First-principles data

We ran r2SCAN on Mg3MnN3 (space group P6_3/mmc, #194) and found that its magnesium electric field gradient (V_zz) is 2.79 ×10²¹ V/m², its η_Q(Mg) is 0.52, its abs(C_Q) for Mg is 13.4 MHz, its max. NQR freq. (Mg) is 3.84 MHz, its manganese electric field gradient (V_zz) is -2.96 ×10²¹ V/m² and its η_Q(Mn) is 0.00.
When Sc2Pd4Au3 (space group C2/m, #12) is calculated with r2SCAN, the scandium electric field gradient (V_zz) is 0.59 ×10²¹ V/m², the η_Q(Sc) is 0.52, the abs(C_Q) for Sc is 3.12 MHz and the max. NQR freq. (Sc) is 0.650 MHz.
We ran r2SCAN on K4Al2Nb11O20F (space group I4/mmm, #139) and found that its potassium electric field gradient (V_zz) is 1.28 ×10²¹ V/m², its η_Q(K) is 0.10, its abs(C_Q) for K is 1.87 MHz, its max. NQR freq. (K) is 0.935 MHz, its aluminum electric field gradient (V_zz) is -0.60 ×10²¹ V/m² and its η_Q(Al) is 0.00.
We ran r²SCAN+U on V3Sb(PO4)4 (space group Pm) and found that its antimony electric field gradient (V_zz) is -10.6 ×10²¹ V/m², its η_Q(Sb) is 0.53, its abs(C_Q) for Sb is 139 MHz and its max. NQR freq. (Sb) is 39.6 MHz.
When ordered Mg0.5Zn0.5Ag (space group P4/mmm, #123) is calculated with r2SCAN, the zinc electric field gradient (V_zz) is 1.22 ×10²¹ V/m², the η_Q(Zn) is 0.00, the abs(C_Q) for Zn is 3.61 MHz and the max. NQR freq. (Zn) is 1.08 MHz.
We ran r2SCAN on Ca3In2Ga9 (space group Immm) and found that its indium electric field gradient (V_zz) is -6.56 ×10²¹ V/m², its η_Q(In) is 0.58, its abs(C_Q) for In is 123 MHz and its max. NQR freq. (In) is 19.9 MHz.
We ran r²SCAN+rVV10 on K4Au2SbAs (space group Amm2, #38) and found that its antimony electric field gradient (V_zz) is -15.1 ×10²¹ V/m², its η_Q(Sb) is 0.13, its abs(C_Q) for Sb is 198 MHz, its max. NQR freq. (Sb) is 59.2 MHz, its arsenic electric field gradient (V_zz) is -9.76 ×10²¹ V/m² and its η_Q(As) is 0.23.
We ran r2SCAN on TmBi2O4Cl (space group P4/mmm, #123) and found that its bismuth electric field gradient (V_zz) is -27.2 ×10²¹ V/m², its η_Q(Bi) is 0.00, its abs(C_Q) for Bi is 277 MHz, its max. NQR freq. (Bi) is 46.2 MHz, its oxygen electric field gradient (V_zz) is 6.12 ×10²¹ V/m² and its η_Q(O) is 0.98.